DFT results

According to r2SCAN+rVV10, Sr3Zn2Sb4 (No. 12) has a bulk modulus B of 42 GPa.
At the r2SCAN level, potassium trifluorostannate(II) (No. 2) shows a bulk modulus B of 19 GPa.
At the r2SCAN level, Mg3Pd (No. 194) shows a bulk modulus B of 64 GPa.
At the r2SCAN level, Sr4Mg3Ag (P4/mmm) shows a bulk modulus B of 23 GPa.
At the r2SCAN+rVV10 level, C16H22N10O10 (No. 2) shows a bulk modulus B of 14 GPa.
According to r2SCAN+U, Sr3Fe2O4Cl2 (No. 139) has a bulk modulus B of 75 GPa.
According to r2SCAN+rVV10, Cs5RbI6 (No. 12) has a bulk modulus B of 11 GPa.
At the r2SCAN+rVV10 level, Sn5Sb4As (No. 139) shows a bulk modulus B of 63 GPa.